Within RPBE on r2SCAN+rVV10 geometries, a wurtzite-phase GaN (0001) layer between two grounded C-terminated TaC (111) contacts (8 cation planes thick, rock-salt TaC strained to fit the film, single domain) (remark: the same calculation in r2SCAN+rVV10 missed its lab check; an interface reacted; includes any change in the interface's bonding) is found to have a change in the electron barrier on polarization switching (pointing away from the electrode minus toward it) of -0.82 eV.
The reaction RuO4 → RuO3* + O* at a full inhibitor layer of N,N-dimethylaniline (bound by PhNMe2 → C8H10N* + ½ H2; 1.9 per nm²) on bare Ru(0001) (1.57 nm² cell) was studied in rev-vdW-DF2//r2SCAN+rVV10 (remark: not checked against measurements; from a constrained structure, not a true saddle; its electronic state is in doubt; other bonds change too; the inhibitors move aside, over an unknown barrier), where its activation barrier (from the adsorbed state) equals 0.09 eV.
Within scalar-relativistic r2SCAN, an isolated neutral N–Zn atom pair (lowest electronic state found, spin-unrestricted) is found to have an expectation value of S² (0.4 Å apart) of 0.76, an expectation value of S² (0.45 Å apart) of 0.76, an expectation value of S² (0.5 Å apart) of 0.76, an expectation value of S² (0.6 Å apart) of 0.76, an expectation value of S² (0.7 Å apart) of 0.76 and an expectation value of S² (0.8 Å apart) of 0.76.
Within DD-r2SCAN, an In vacancy complexed with an Al-on-Zn substitution in IGZO [P2/m, #10] (with its cations ordered, in its lowest form at each charge) (remark: not checked against measurements) is found to have a relaxation volume (charge -1, Fermi level at the valence band top) of -3.3 Å³ and a relaxation volume (charge -1, Fermi level at the conduction band bottom) of -6.9 Å³.
Within ωB97X-D3(BJ), gaseous Ru(Me-amd)⁺ (triplet, cation of: (N,N'-dimethylacetamidinato)ruthenium) is found to have a zero-point energy of 3.580 eV.
Within optB88-vdW//rev-vdW-DF2, the reaction Si(CH3)(N(CH3)2)* → N(CH3)2* + SiCH3* on Mo(110) (remark: the same calculation in rev-vdW-DF2 missed its lab check) is found to have an activation barrier from the adsorbed reactant of 0.26 eV.
Within r2SCAN meta-GGA, an O vacancy near the o-Hf0.5Zr0.5O2(100)/a-Al2O3 interface (0.7 Å into the amorphous Al2O3 from interface 1, total charge +2, reaction: H in the O vacancy + H on a nearby anion → the vacancy + H2) (remark: one path at one site in one model; the reactants have a lower arrangement; not checked against measurements) is found to have a forward barrier of 0.49 eV and a reaction energy (final less initial state) of 0.30 eV.
Within LAK on r2SCAN geometries, an O atom (bonded to 3 In and 1 Zn; 3.58 Å from the defect) at interstitial H (charge +1; as a hydroxyl; nearest metals Zn at 2.3 Å, Zn at 2.3 Å, Zn at 2.7 Å, Zn at 2.7 Å and Ga at 2.8 Å) in In-Ga-Zn oxide (amorphous, 2:1:3 metal atomic ratio) (remark: such values missed their lab check; a learned potential made the glass) is found to have a quadrupole coupling C_Q of ¹⁷O of 1.31 MHz.
the rutile phase of TiO2 ((111) film strained 25% of the way to the lattice of IrO2, space group C2/m) was studied in DFT (PBEsol) (remark: not checked against measurements; its symmetry isn't settled), where its lowest zone-center optical phonon (24-atom cell, no LO-TO splitting) equals 16 cm-1 and its highest zone-center optical phonon (24-atom cell, no LO-TO splitting) equals 799 cm-1.
Within HSE06 hybrid DFT, an adatom of Ti on free-standing monolayer GaSe (remark: the same atoms are lower as another defect; not checked against measurements) is found to have a formation energy when neutral (from hcp Ti) of 2.11 eV.
Within HSE06 on r2SCAN geometries, a Zn atom (neighbours O at 2.00, 2.02 and 2.03 Å; H at 1.64 Å; nearest metal Zn at 3.08 Å; 1.64 Å from the defect) at interstitial H (charge -1; as H on metal; nearest metals Zn at 1.6 Å, Zn at 1.8 Å, In at 2.9 Å, Zn at 3.0 Å and In at 3.3 Å) in amorphous In-Ga-Zn oxide (In:Ga:Zn = 1:1:4) (remark: such values missed their lab check; a learned potential made the glass; usually not the lowest form at this charge) is found to have a quadrupole coupling C_Q of ⁶⁷Zn of 9.5 MHz and a field-gradient asymmetry η of 0.83.
The band of the N-C stretch of CH3 bonded to N (mixed with the C-C stretch of CH3 bonded to C; the lower in wavenumber of 2 such; one mode per cell) at the reacting site after the step N-H* + Hf(NEtMe)4 → N-Hf(NEtMe)3* + HNEtMe on α-cristobalite SiO2(101) surface with 4.9 NH2/nm² (1.6 nm² cell) was studied in r2SCAN+rVV10 (remark: not checked against measurements; one of several forms of this termination; the product may have lower forms), where its infrared intensity (per cell, field normal to the surface) equals 1.6 km/mol.